Q: What does PBEsol give for orthorhombic Ru2BC3 in Fmm2, No. 42?
A: The mean nearest-neighbour (NN) distance of carbon for a coordination number of 3 is 1.517 Å.